DFT results

compound, symmetry, theory, remark, result
thallium niobium oxide TlNbO4, "P2/c, No. 13", TASK, doubtful, direction-averaged hole mass mh (harmonic mean) 1.043 mₑ
TaTiMo2Si4, Pm, PET-MAD-S 1.6 (machine-learned potential), -, Hill shear modulus 102.9 GPa; VRH Young's modulus 263.4 GPa; polycrystalline Poisson's ratio ν (Hill average) 0.280; polycrystalline longitudinal elastic wave velocity vl 6.634 km s⁻¹; S-wave velocity of the polycrystalline material 3.669 km s⁻¹; Debye temperature from elastic constants 499.4 K
TeSe3O8, "Ama2, No. 40", MACE-MPA-0+D3(BJ) (machine-learned potential), -, highest Gamma-point phonon wavenumber of the calculated cell 840.3 cm⁻¹
potassium sodium zirconium chloride KNaZrCl6, "I-4, No. 82", DFT-LDA, -, average volume per atom 23.9 Å³ per atom